First-principles data

Calculations on the (001) surface of Zr4CuSe4S4 in F-43m (10.4 Å film) with DFT (PBEsol) yield a surface energy of 0.50 J/m2.

With AM05, we obtain for neutral mercury on the zinc site (Hg(Zn)) (site 2 of 4) in monoclinic Zn4HgS2Te3 in Cm (30-atom cell, chemical potentials of the pure elements) (remark: doubtful: it includes the strain energy of another functional's geometry) a formation energy of 0.47 eV.

With HSE06+D3(BJ), we obtain for neutral selenium on the mercury site (Se(Hg)) in orthorhombic mercury selenide in Pnma (32-atom cell, Hg-rich growth conditions) (remark: doubtful: it includes the strain energy of another functional's geometry) a formation energy of 1.66 eV.

With rev-vdW-DF2, we obtain for a freestanding sheet of 2H-tin disulfide (2-layer-thick film) an electron affinity of 5.48 eV. In experiments on SnS2 (P-3m1), the electron affinity is 4.16 eV (single crystal, 300 K, slight surface contamination, possible band bending, XPS and IPES).

Calculations on a substitutional silicon impurity at the germanium site (Si(Ge)) in monoclinic Ga2InBaGe in C2 (1-in-5 replacement) with HSE06 hybrid DFT yield a density of states within about 0.4 eV of the Fermi level of 0.273 states/eV per atom.

With PET-OMAD-S (machine-learned potential), we obtain for monoclinic Al2W3Nb2Ta in C2 a volume of 16.1 Å³/atom.

Calculations on a neutral hafnium monovacancy (V(Hf)) (11-fold site) in hexagonal Bi2GaHf6 in P-62m (27-atom cell, chemical potentials of the pure elements) with DFT (PBEsol) yield a formation energy of 2.02 eV.

Calculations on the (100) surface of Nb6WRh in I4/mmm (11.4 Å film) with DFT (PBEsol) yield a work function of 4.45 eV.

With HSE06+D3, we obtain for a freestanding sheet of monoclinic Sn2S3Se in C2/m (2-layer-thick film) a theoretical band gap of 1.87 eV.

With WC, we obtain for a neutral yttrium monovacancy (V(Y)) in monoclinic InSc4Y2N7 in C2/m (42-atom cell, chemical potentials of the pure elements) (remark: doubtful: it includes the strain energy of another functional's geometry) a formation energy of 9.08 eV.

Calculations on a substitutional palladium impurity at the nickel site (Pd(Ni)) (next to 6 Al and 6 Ni) in orthorhombic Al3Ni5 in Cmmm (1-in-20 replacement) with DFT (PBEsol) yield a substitution energy of -0.24 eV.

Calculations on N substituting for S (site 1 of 3) in Ta4MoS3Se7 in Cm (1 in 9) with r²SCAN+SOC yield a density of states within about 0.4 eV of the Fermi level of 0.454 states/eV per atom.

Calculations on the (001) monoclinic GaBiO3 surface in P21/c (3.8 Å thick film) with r²SCAN+rVV10 yield a surface energy of 0.55 J/m2.

Calculations on tetragonal Cu3Ni4 in I4/mmm with r2SCAN meta-GGA yield a formation energy of 0.04 eV/atom.

Calculations on the (110) orthorhombic Cu2AgAu surface in Pmmm (6.6 Å thick film) with DFT (PBEsol) yield a surface energy of 1.24 J/m2.

Calculations on a substitutional yttrium impurity at the barium site (Y(Ba)) in double perovskite barium lutetium tantalate (1-in-8 replacement) with r²SCAN+SOC yield a theoretical widest gap near the Fermi level of 3.757 eV and a theoretical gap between filled and empty levels of 0.000 eV.